When AlYO3 [No. 167] (+3% biaxial strain in the (0001) plane) is calculated with HSE06@PBE, the calculated minimum vertical band gap is 6.428 eV.
We ran GFN1-xTB (tight binding) on SnSi3 [R3m] (remark: without LO-TO splitting) and found that its highest phonon wavenumber at q = 0 (without LO–TO splitting) is 458 1/cm.
When NbBr4 [No. 12] (+4.5% biaxial strain in the (100) plane) is calculated with LDA, the strain energy per atom is 15.91 meV atom⁻¹ and the ⟨σ∥⟩ (tension positive) is 1.999 GPa.
We ran PET-OMat-S (machine-learned potential) on SiGe5Sb8 [No. 6] (remark: without LO-TO splitting) and found that its highest phonon wavenumber at q = 0 (without LO–TO splitting) is 339 1/cm.
We ran HSEsol on Sc2GeTiO7 [No. 8] and found that its calculated bandgap is 5.91 eV.
We ran PBEsol on Ni2PtCoSi4 [No. 6] (+2.4% biaxial strain in the (001) plane) and found that its volume per atom is 12.9 Å3/atom.
We ran PBE+D3(BJ) on AgNaBrI [No. 160] and found that its volume per atom is 27.5 Å3/atom.
When TaNbBi2 [Imm2] is calculated with PBE, the wavenumber of the lowest-lying optical phonon at the Brillouin zone centre (negative if imaginary) is 77.88 1/cm.